Computed values

Crystal & Space group & Case & Theory & ion-clamped dielectric constant passed to AMSET \\
\hline
orthorhombic BiCuTe2 & Pnma, #62 & - & perturbation theory (r²SCAN) & 19.5 \\
tetragonal HgBeTe2 & I-42d, #122 & temperature: 600, bands: hse06, carriers: electrons, doping: 19 & perturbation theory (r²SCAN) & 9.5 \\
monoclinic Cu2ZnSiTeSe3 & Cm, #8 & - & perturbation theory (r²SCAN) & 9.1 \\
tetragonal CuCd2AlS4 & I-4, #82 & - & perturbation theory (r²SCAN) & 5.9 \\